Calculated properties

| Crystal | Space group | System | Theory | Result |
|---|---|---|---|---|
| rhombohedral Mo4Nb | No. 166 | - | rVV10 | mean density of states in a window of roughly ±0.2 eV centred on EF 0.495 states/eV per atom |
| tetragonal Ag8Al | No. 139 | ε_biax = -3% in the (110) plane | HISS | mean density of states in a window of roughly ±0.2 eV centred on EF 0.229 states/eV per atom; mean in-plane normal stress in the tension-positive convention -3.102 GPa |
| tetragonal FeOPdTe | No. 129 | uniaxial strain ∥ [110]: -0.5% | PBEsol+SOC | mean density of states in a window of roughly ±0.2 eV centred on EF 0.794 states/eV per atom; largest local spin magnetic moment μ_spin 2.808 μ_B; maximum absolute site-resolved orbital moment m_orb 0.077 μ_B |
| tetragonal AlCoIrTa | No. 99 | - | MS-B86bl | mean density of states in a window of roughly ±0.2 eV centred on EF 0.572 states/eV per atom; mean magnitude of the group velocity on the Fermi surface 4.922 10⁵ m/s |
| tetragonal Nb4W | No. 87 | ε_biax = +0.75% in the (001) plane | DFT-PBEsol | mean density of states in a window of roughly ±0.2 eV centred on EF 1.132 states/eV per atom; E_strain 1.425 meV atom⁻¹; mean in-plane normal stress in the tension-positive convention 1.724 GPa |
| tetragonal Sb2ScV2Zr | No. 107 | - | SCAN+rVV10 | mean density of states in a window of roughly ±0.2 eV centred on EF 0.488 states/eV per atom |
| rhombohedral Au6Nb2Ta | No. 166 | external pressure of 2 GPa | DFT-PBEsol | mean density of states in a window of roughly ±0.2 eV centred on EF 0.291 states/eV per atom |
| W4Mo | Fmmm | +1.6% uniaxial strain along [010] | DFT-PBEsol | mean density of states in a window of roughly ±0.2 eV centred on EF 0.505 states/eV per atom; E_strain 4.482 meV atom⁻¹; applied uniaxial stress (σ > 0 for tension) 5.882 GPa |